PET-OMat-S (machine-learned potential) predicts that tetragonal Cs2MoOF5 in I4mm has an elastic constant C44 of 4.01 GPa, a Poisson's ratio (Hill average) of 0.344, a longitudinal speed of sound in a polycrystal of 2.171 km/s, a transverse speed of sound in a polycrystal of 1.058 km/s and an elastic Debye temperature of 124.6 K.
PET-MAD-S 1.6 (machine-learned potential) predicts that hexagonal Hf2GaN in P63/mmc has an elastic constant C44 of 123.5 GPa, a Poisson's ratio (Hill average) of 0.209, a longitudinal speed of sound in a polycrystal of 5.029 km/s, a transverse speed of sound in a polycrystal of 3.049 km/s and an elastic Debye temperature of 402.5 K.
PET-OMat-S (machine-learned potential) predicts that tetragonal LaPdGeP in P4/nmm has an elastic constant C44 of 33.73 GPa, a Poisson's ratio (Hill average) of 0.305, a longitudinal speed of sound in a polycrystal of 4.367 km/s, a transverse speed of sound in a polycrystal of 2.315 km/s and an elastic Debye temperature of 276.7 K.
PET-OMAD-S (machine-learned potential) predicts that hexagonal LiBC in P-6m2 has an elastic constant C44 of 48.40 GPa and a Poisson's ratio (Hill average) of 0.190.
PBEsol predicts that tetragonal Ba2AgZn3Sb4 in P-4m2 has an elastic constant C44 of 31.69 GPa and a Poisson's ratio (Hill average) of 0.310.
EAM (force field) gives hexagonal MoNi2 in P6/mmm an elastic constant C44 of 27.36 GPa, a Poisson's ratio (Hill average) of 0.334, a longitudinal speed of sound in a polycrystal of 4.651 km/s, a transverse speed of sound in a polycrystal of 2.321 km/s and an elastic Debye temperature of 328.6 K.
SevenNet-l3i5 (machine-learned potential) predicts that Sc4Pd2AgIn in R-3m has an elastic constant C44 of 14.40 GPa, a Poisson's ratio (Hill average) of 0.404, a longitudinal speed of sound in a polycrystal of 4.109 km/s, a transverse speed of sound in a polycrystal of 1.649 km/s and an elastic Debye temperature of 205.2 K.
r2SCAN predicts that scheelite SrWO4 has an elastic constant C44 of 34.85 GPa, a Poisson's ratio (Hill average) of 0.293, a longitudinal speed of sound in a polycrystal of 4.394 km/s, a transverse speed of sound in a polycrystal of 2.377 km/s and an elastic Debye temperature of 322.0 K.
MACE-MPA-0 (machine-learned potential) gives trigonal Na6OTe2 in P-3m1 an elastic constant C44 of 18.11 GPa, a Poisson's ratio (Hill average) of 0.238, a longitudinal speed of sound in a polycrystal of 3.904 km/s, a transverse speed of sound in a polycrystal of 2.288 km/s and an elastic Debye temperature of 263.2 K.
PBEsol predicts that tetragonal Mg4RhNi in P4/mmm has an elastic constant C44 of 60.82 GPa, a Poisson's ratio (Hill average) of 0.230, a longitudinal speed of sound in a polycrystal of 5.344 km/s, a transverse speed of sound in a polycrystal of 3.164 km/s and an elastic Debye temperature of 409.0 K.
SevenNet-l3i5 (machine-learned potential) predicts that tetragonal ZrO2 has an elastic constant C44 of 6.90 GPa, a Poisson's ratio (Hill average) of 0.376, a longitudinal speed of sound in a polycrystal of 6.097 km/s, a transverse speed of sound in a polycrystal of 2.721 km/s and an elastic Debye temperature of 402.1 K. Measurements on it find a Poisson's ratio of 0.31 (tetragonal, TZP ceramic). Measurements on ZrO2 (phase not stated) find a longitudinal speed of sound of 7020 m/s, or 7.02 km/s (ceramic, sample density 5.70 g/cm3) and a transverse speed of sound of 3660 m/s (ceramic, sample density 5.70 g/cm3).
MACE-MPA-0 (machine-learned potential) gives Ni3In2 in P63/mmc an elastic constant C44 of 37.77 GPa, a Poisson's ratio (Hill average) of 0.284, a longitudinal speed of sound in a polycrystal of 4.282 km/s, a transverse speed of sound in a polycrystal of 2.351 km/s and an elastic Debye temperature of 312.4 K.
MACE-MPA-0 (machine-learned potential) predicts that tetragonal Fe2PtAl3 in P4/mmm has an elastic constant C44 of 115.5 GPa and a Poisson's ratio (Hill average) of 0.305.
SevenNet-0 (machine-learned potential) predicts that hexagonal Nb4InC2P in P-6m2 has an elastic constant C44 of 50.76 GPa, a Poisson's ratio (Hill average) of 0.363, a longitudinal speed of sound in a polycrystal of 5.686 km/s, a transverse speed of sound in a polycrystal of 2.639 km/s and an elastic Debye temperature of 359.0 K.
SevenNet-0 (machine-learned potential) predicts that Rh4CoAl5 in P4/mmm has an elastic constant C44 of 61.19 GPa, a Poisson's ratio (Hill average) of 0.384, a longitudinal speed of sound in a polycrystal of 5.734 km/s, a transverse speed of sound in a polycrystal of 2.485 km/s and an elastic Debye temperature of 353.7 K.
SevenNet-l3i5 (machine-learned potential) predicts that rhombohedral LaPd2Ga in R-3m has an elastic constant C44 of 17.74 GPa, a Poisson's ratio (Hill average) of 0.397, a longitudinal speed of sound in a polycrystal of 3.845 km/s, a transverse speed of sound in a polycrystal of 1.589 km/s and an elastic Debye temperature of 193.8 K.
PBEsol predicts that CdHg2Zn2Te5 in R3m has an elastic constant C44 of 14.94 GPa, a Poisson's ratio (Hill average) of 0.333, a longitudinal speed of sound in a polycrystal of 3.142 km/s, a transverse speed of sound in a polycrystal of 1.574 km/s and an elastic Debye temperature of 166.1 K.
PET-OMat-S (machine-learned potential) gives CoPt2Ni2Si4 in P3m1 an elastic constant C44 of 1.56 GPa and a Poisson's ratio (Hill average) of 0.452.
MACE-MPA-0 (machine-learned potential) predicts that Nb2W5C7 in P-6m2 has an elastic constant C44 of 162.3 GPa and a Poisson's ratio (Hill average) of 0.305.
SevenNet-0 (machine-learned potential) gives tetragonal RuIrO4 in I41md an elastic constant C44 of 54.80 GPa, a Poisson's ratio (Hill average) of 0.386, a longitudinal speed of sound in a polycrystal of 5.907 km/s, a transverse speed of sound in a polycrystal of 2.546 km/s and an elastic Debye temperature of 386.4 K.
PET-MAD-S 1.6 (machine-learned potential) gives tetragonal La2VAsO8 in I-4m2 an elastic constant C44 of 37.41 GPa, a highest zone-centre vibration of the computed cell of 828.2 cm⁻¹, a Poisson's ratio (Hill average) of 0.355, a longitudinal speed of sound in a polycrystal of 5.635 km/s, a transverse speed of sound in a polycrystal of 2.672 km/s and an elastic Debye temperature of 362.3 K.
PET-OMat-S (machine-learned potential) gives Sc6GaN7 in I4/mmm an elastic constant C44 of 153.3 GPa and a Poisson's ratio (Hill average) of 0.206.
SevenNet-0 (machine-learned potential) predicts that rhombohedral ScIn2GaO6 in R3 has an elastic constant C44 of 57.41 GPa, a Poisson's ratio (Hill average) of 0.339, a longitudinal speed of sound in a polycrystal of 6.332 km/s, a transverse speed of sound in a polycrystal of 3.129 km/s and an elastic Debye temperature of 455.0 K.
SevenNet-l3i5 (machine-learned potential) gives tetragonal Ti4TaAl5 in P4/mmm an elastic constant C44 of 52.86 GPa, a Poisson's ratio (Hill average) of 0.370, a longitudinal speed of sound in a polycrystal of 5.661 km/s, a transverse speed of sound in a polycrystal of 2.574 km/s and an elastic Debye temperature of 339.9 K.
MACE-MPA-0 (machine-learned potential) gives tetragonal Sr6MgAg in I4/mmm an elastic constant C44 of 11.37 GPa, a Poisson's ratio (Hill average) of 0.265, a longitudinal speed of sound in a polycrystal of 2.927 km/s, a transverse speed of sound in a polycrystal of 1.655 km/s and an elastic Debye temperature of 154.7 K.
MACE-MPA-0 (machine-learned potential) predicts that tetragonal NiAu2 in I4/mmm has an elastic constant C44 of 53.39 GPa, a Poisson's ratio (Hill average) of 0.388, a longitudinal speed of sound in a polycrystal of 3.433 km/s, a transverse speed of sound in a polycrystal of 1.468 km/s and an elastic Debye temperature of 197.3 K.
PET-OMat-S (machine-learned potential) predicts that KLi2AcBi2 in P-3m1 has an elastic constant C44 of 14.36 GPa, a Poisson's ratio (Hill average) of 0.166, a longitudinal speed of sound in a polycrystal of 2.655 km/s, a transverse speed of sound in a polycrystal of 1.681 km/s and an elastic Debye temperature of 172.5 K.
PET-OMat-S (machine-learned potential) predicts that Fe3Co5 in P3m1 has an elastic constant C44 of 70.97 GPa, a Poisson's ratio (Hill average) of 0.184, a longitudinal speed of sound in a polycrystal of 4.923 km/s, a transverse speed of sound in a polycrystal of 3.065 km/s and an elastic Debye temperature of 456.2 K.
PET-OMAD-S (machine-learned potential) gives tetragonal CaHfV2O8 in I-4m2 an elastic constant C44 of 42.78 GPa, a Poisson's ratio (Hill average) of 0.335, a longitudinal speed of sound in a polycrystal of 6.555 km/s, a transverse speed of sound in a polycrystal of 3.267 km/s and an elastic Debye temperature of 472.6 K.
PET-OMat-S (machine-learned potential) gives rhombohedral Co2Ag3Cu3 in R-3m an elastic constant C44 of 31.79 GPa and a Poisson's ratio (Hill average) of 0.359.
MACE-MPA-0 (machine-learned potential) predicts that CaZn2Al2 in I4/mmm has an elastic constant C44 of 38.90 GPa, a Poisson's ratio (Hill average) of 0.266, a longitudinal speed of sound in a polycrystal of 5.099 km/s, a transverse speed of sound in a polycrystal of 2.881 km/s and an elastic Debye temperature of 355.2 K.
MACE-MPA-0 (machine-learned potential) gives rhombohedral RbNaTlBi in R3m an elastic constant C44 of 4.99 GPa, a Poisson's ratio (Hill average) of 0.248, a longitudinal speed of sound in a polycrystal of 1.875 km/s, a transverse speed of sound in a polycrystal of 1.085 km/s and an elastic Debye temperature of 103.1 K.